MS2 gives a neutral Hf vacancy (site 1 of 2) in HfC (space group P63mc) (32-atom cell) (remark: doubtful) a net spin magnetisation per cell of 2 Bohr magnetons.

LDA gives a substitutional chlorine impurity at the oxygen site (site 3 of 3) in tantala (space group Cmmm) (biaxial ε∥ = +1.5% on (001), doping level 1/20) (remark: doubtful) a net spin magnetisation per cell of 0.007 Bohr magnetons and a largest single-site spin moment (m_max) of 0.001 Bohr magnetons.

PBEsol gives Ti substituting for Nb in LiNbO2 (space group P63/mmc) (under +1% of biaxial strain in the (0001) plane, 1 in 8) (remark: doubtful) a net spin magnetisation per cell of 0.116 Bohr magnetons and a largest single-site spin moment (m_max) of 0.062 Bohr magnetons.

HSE06 gives a substitutional iron impurity at the chromium site in rutile chromium dioxide (x_Fe = 25%) a net spin magnetisation per cell of 8 Bohr magnetons and a largest single-site spin moment (m_max) of 2.189 Bohr magnetons.

PBEsol predicts that a neutral vacant titanium site (site 1 of 2) in Ti3Sr2BaO9 (space group P-3m1) (30-atom supercell) has a net spin magnetisation per cell of 3.999 Bohr magnetons and a largest single-site spin moment (m_max) of 0.529 Bohr magnetons.

r2SCAN gives neutral interstitial carbon in C5Si (space group P3m1) (biaxially strained by +0.75% in the (0001) plane ({111} in cubic notation), cell of 54 atoms) (remark: doubtful) a net spin magnetisation per cell of 0.482 Bohr magnetons and a largest single-site spin moment (m_max) of 0.300 Bohr magnetons.

PBE predicts that a neutral vacant tantalum site (site 1 of 2) in Ta2ScLuO8 (space group C2) (24-atom supercell) has a net spin magnetisation per cell of 5 Bohr magnetons and a largest single-site spin moment (m_max) of 0.981 Bohr magnetons.

PBEsol0 gives a substitutional arsenic impurity at the selenium site (next to 3 Al) in zinc aluminum selenide (space group Ama2) (x_As = 12.5%) (remark: doubtful) a net spin magnetisation per cell of 0.500 Bohr magnetons and a largest single-site spin moment (m_max) of 0.202 Bohr magnetons.

PBE+D3 gives neutral interstitial carbon in 4H-silicon carbide (space group P6_3mc) (72-atom supercell) a net spin magnetisation per cell of 2 Bohr magnetons and a largest single-site spin moment (m_max) of 0.343 Bohr magnetons.

AM05 predicts that a neutral vacant aluminum site (site 4 of 7) in Al7P2As5 (space group R3m) (56-atom supercell) (remark: doubtful: the moment doesn't fit the electron count, so bands are partly filled on this k-mesh) has a net spin magnetisation per cell of 1.222 Bohr magnetons and a largest single-site spin moment (m_max) of 0.234 Bohr magnetons.

r2SCAN predicts that a substitutional sulfur impurity at the bromine site in Ti2N2ClBr (space group Pmm2) (1-in-4 replacement) (remark: doubtful: the moment doesn't fit the electron count, so bands are partly filled on this k-mesh) has a net spin magnetisation per cell of 0.750 Bohr magnetons and a largest single-site spin moment (m_max) of 0.298 Bohr magnetons.

AM05 gives a substitutional indium impurity at the lead site in rock salt lead telluride (1-in-16 replacement) (remark: doubtful) a net spin magnetisation per cell of 0.246 Bohr magnetons and a largest single-site spin moment (m_max) of 0.048 Bohr magnetons.

PBEsol gives a neutral Sn vacancy in cubic BaSnO3 (space group Pm-3m) (40-atom cell) (remark: doubtful: the moment doesn't fit the electron count, so bands are partly filled on this k-mesh) a net spin magnetisation per cell of 3.334 Bohr magnetons and a largest single-site spin moment (m_max) of 0.293 Bohr magnetons.

mBJ predicts that a neutral In vacancy in ScInN2 (space group R-3m) (28-atom cell) (remark: doubtful) has a net spin magnetisation per cell of 3 Bohr magnetons.

r2SCAN gives a neutral vacant zinc site in ZnBaAsF (space group P4/nmm) (32-atom supercell) (remark: doubtful: the moment doesn't fit the electron count, so bands are partly filled on this k-mesh) a net spin magnetisation per cell of 0.667 Bohr magnetons and a largest single-site spin moment (m_max) of 0.083 Bohr magnetons.

r2SCAN+D3(BJ) gives a neutral vacant zirconium site (site 1 of 2) in Zr2Hf3S3Se7 (space group P3m1) (45-atom supercell) (remark: doubtful: the moment doesn't fit the electron count, so bands are partly filled on this k-mesh) a net spin magnetisation per cell of 2.994 Bohr magnetons and a largest single-site spin moment (m_max) of 0.331 Bohr magnetons.

revPBE predicts that a neutral vacant titanium site in rutile (titanium dioxide) (24-atom supercell) has a net spin magnetisation per cell of 3.969 Bohr magnetons and a largest single-site spin moment (m_max) of 0.748 Bohr magnetons.

PBE predicts that Au substituting for Pt (next to 1 Ge, 3 Si and 4 Zr) in Zr2Pt2GeSi (space group R3m) (1 in 8) (remark: doubtful) has a net spin magnetisation per cell of 0.266 Bohr magnetons and a largest single-site spin moment (m_max) of 0.015 Bohr magnetons.

PBE+D3 predicts that a neutral S vacancy in Na6S2O8FCl (space group Fm-3m) (36-atom cell) has a net spin magnetisation per cell of 6 Bohr magnetons and a largest single-site spin moment (m_max) of 1.426 Bohr magnetons.

LDA gives neutral interstitial nitrogen in Al2GaIn3N6 (space group P1) (24-atom supercell) (remark: doubtful: the moment doesn't fit the electron count, so bands are partly filled on this k-mesh) a net spin magnetisation per cell of 0.887 Bohr magnetons and a largest single-site spin moment (m_max) of 0.437 Bohr magnetons.

PBEsol+U gives N substituting for O (next to 2 Nb) in Pb2FeNbO6 (space group Pmm2) (16.7% N) (remark: not the ground state; doubtful: the moment doesn't fit the electron count, so bands are partly filled on this k-mesh) a net spin magnetisation per cell of 4.103 Bohr magnetons and a largest single-site spin moment (m_max) of 4.120 Bohr magnetons.

rSCAN gives a substitutional antimony impurity at the zinc site in ZnCdMg2S4 (space group I-42m) (biaxial ε∥ = +1.2% on (001), doping level 1/4) a net spin magnetisation per cell of 1 Bohr magnetons and a largest single-site spin moment (m_max) of 0.262 Bohr magnetons.

RPBE predicts that a substitutional titanium impurity at the indium site in chalcopyrite copper indium diselenide (x_Ti = 25%) has a net spin magnetisation per cell of 0.958 Bohr magnetons and a largest single-site spin moment (m_max) of 0.853 Bohr magnetons.

LDA predicts that a neutral vacant aluminum site in zinc blende aluminum phosphide (54-atom supercell) (remark: doubtful: the moment doesn't fit the electron count, so bands are partly filled on this k-mesh) has a net spin magnetisation per cell of 1.25 Bohr magnetons and a largest single-site spin moment (m_max) of 0.207 Bohr magnetons.

rSCAN gives a substitutional phosphorus impurity at the selenium site (site 3 of 3) in Ga2In2Se3Te (space group P3m1) (x_P = 16.7%) (remark: doubtful) a net spin magnetisation per cell of 0.110 Bohr magnetons and a largest single-site spin moment (m_max) of 0.025 Bohr magnetons.

PBE+D3 predicts that a neutral vacant arsenic site (site 2 of 4) in Al2GaBAs4 (space group Pm) (32-atom supercell) has a net spin magnetisation per cell of 0.917 Bohr magnetons and a largest single-site spin moment (m_max) of 0.578 Bohr magnetons.

optB88-vdW gives a neutral vacant nitrogen site (site 2 of 8) in SnGe3Si2N8 (space group Pm) (28-atom supercell) (remark: doubtful) a net spin magnetisation per cell of 0.369 Bohr magnetons and a largest single-site spin moment (m_max) of 0.067 Bohr magnetons.

r2SCAN predicts that a substitutional antimony impurity at the sulfur site in Na2Cs2TeS (space group P4mm) (1-in-4 replacement) has a net spin magnetisation per cell of 1 Bohr magnetons and a largest single-site spin moment (m_max) of 0.289 Bohr magnetons.

PBE gives a substitutional lead impurity at the gallium site in Al2ScGa3N6 (space group P31m) (x_Pb = 11.1%) a net spin magnetisation per cell of 0.924 Bohr magnetons and a largest single-site spin moment (m_max) of 0.135 Bohr magnetons.

PBE gives a substitutional copper impurity at the nickel site in nickel(II) oxide (space group Fm-3m) (x_Cu = 12.5%) (remark: not the ground state) a net spin magnetisation per cell of 11.85 Bohr magnetons.

PBEsol predicts that a neutral vacant bromine site in Cs2ClBr (space group P4/mmm) (32-atom simulation cell, +1.2% equibiaxial strain parallel to (001)) has a net spin magnetisation per cell of 1 Bohr magnetons and a largest single-site spin moment (m_max) of 0.016 Bohr magnetons.

PBE predicts that a neutral vacant gallium site in GaInN2 (space group P3m1) (-1% biaxial strain in the (0001) plane of the ordered structure, 36-atom supercell) (remark: doubtful: the moment doesn't fit the electron count, so bands are partly filled on this k-mesh) has a net spin magnetisation per cell of 2.779 Bohr magnetons and a largest single-site spin moment (m_max) of 0.430 Bohr magnetons.